Simulation summary

Se2S (C2), +1% biaxial strain in the (010) plane, other dimensions held / rVV10 (remark: doubtful: it relaxed to a cell whose proportions differ from the given one's by over 8%) / energy relative to the unstrained structure 1.296 meV per atom / average in-plane normal stress (+ tensile, − compressive) 0.790 GPa
Mg3Sr3As4P2 (P-62m, hexagonal) / PET-OMAD-S (machine-learned potential) (remark: doubtful: the cells may differ in a second way, such as a distortion that only some of them made, so their differences needn't come from the stated change) / volume per atom 24 Å³/atom